First-principles data

Compound, Symmetry, Case, Method, Remark, Result
rhombohedral Sn2CaAs2, R-3m, -, r2SCAN meta-GGA, -, formation energy -0.61 eV per atom
monoclinic Be24Mg6Se25S5(011), Pm, -, r2SCAN+rVV10, -, surface energy 0.68 J/m²
orthorhombic Mo3O7F2, Amm2, "wavelength: 555, thickness: 200", GGA-PBEsol, -, redness a* 12; yellowness b* -9; chroma C* 15; share of sunlight that a flat surface absorbs 52 %; transmittance of daylight through a film 200 nm thick 9 %; width of the hyperbolic range of photon energy 0.05 eV
tetragonal LaOSe(112), I41/acd, -, r2SCAN meta-GGA, -, surface energy 0.71 J/m²
YGaTe2, R-3m, -, HSE06 hybrid DFT, -, calculated least direct gap 1.32 eV; calculated band gap with spin-orbit coupling 0.13 eV
hexagonal CoMnSi, -, -, r2SCAN meta-GGA, -, formation energy -0.37 eV per atom
hexagonal Sm3NaSiS7, P63, -, HSE06 hybrid DFT, 4f levels left out, calculated least direct gap 3.07 eV
Mg2CdAs2, Fdd2, (011) surface, r2SCAN+rVV10, -, surface energy 0.68 J/m²
triclinic AlHg4Tl2Br3Cl6, P1, -, HSEsol, without LO-TO splitting, highest zone-center phonon 509 cm⁻¹
rhombohedral InGe2SbTe6, R3, -, r2SCAN+rVV10, -, bulk modulus 25 GPa
monoclinic Sn7Pt2Bi2Tm9SmGe2SiO42, C2/m, -, r2SCAN meta-GGA, -, "mean linear thermal expansion at 300 K in the full quasi-harmonic approximation by r2SCAN 9.9 10⁻⁶/K; share of the positive part of the expansion at 300 K that modes with a negative Grüneisen parameter cancel, by r2SCAN 0.00 %"
wurtzite AlN, P63mc, "temperature: 300, grain: 20, mass of: Al, mass: 63.2", "Boltzmann equation in r2SCAN+rVV10, with Al's mass set to 63.2", -, "share of the lattice thermal conductivity that is tunnelling between modes at 300 K by the Boltzmann equation in r2SCAN, with one element's mass changed 0.03 %; share of the heat-carrying phonons' scattering that is by four-phonon collisions at 300 K by the Boltzmann equation in r2SCAN, with one element's mass changed 4.5 %; free path beyond which half of the heat is carried at 300 K by the Boltzmann equation in r2SCAN, with one element's mass changed 389.4 nm; lattice thermal conductivity along a at 300 K by the Boltzmann equation in r2SCAN, with one element's mass changed 310.77 W/(m K); lattice thermal conductivity along b at 300 K by the Boltzmann equation in r2SCAN, with one element's mass changed 310.77 W/(m K); lattice thermal conductivity along c at 300 K by the Boltzmann equation in r2SCAN, with one element's mass changed 284.15 W/(m K)"